- interstitial hydrogen close to the interface of a HfO₂/SiO₂ bilayer on (001)-oriented Si₀.₇₅Ge₀.₂₅ biaxially strained to the Si lattice constant, 0.1 Å into the Si0.75Ge0.25 from interface 1, the upper (001) face of Si0.75Ge0.25 against SiO2, bonded to 1 Ge + 1 Si at charge +1, bonded to 1 Si at charge -1: HISS (remark: one site in one model; shallow levels aren't counted) lowest-energy charge state with the Fermi level at the Si₀.₇₅Ge₀.₂₅ valence band edge 1 e, equilibrium charge state with EF at the conduction band edge of Si₀.₇₅Ge₀.₂₅ -1 e
- Si dangling bond (backed by two Si and one O) with added S near the interface of SiO2 on Si0.75Ge0.25(001) strained to Si, z = 0.8 Å into Si₀.₇₅Ge₀.₂₅, with z = 0 at interface 2: TASK (remark: one site in one model; shallow levels aren't counted; a lower structure may be missing; the passivant also bonds to other atoms) lowest-energy charge state with the Fermi level at the Si₀.₇₅Ge₀.₂₅ valence band edge 1 e, equilibrium charge state with EF at the conduction band edge of Si₀.₇₅Ge₀.₂₅ -1 e
- Cu on Si's site near the interface of pseudomorphic Si0.75Ge0.25 on Si(001), d = 2.0 Å into Si from interface 1, 4 bonded Si neighbours: HISS (remark: one site in one model; shallow levels aren't counted) lowest-energy charge state with the Fermi level at the Si₀.₇₅Ge₀.₂₅ valence band edge 0.00 e, equilibrium charge state with EF at the conduction band edge of Si₀.₇₅Ge₀.₂₅ -2 e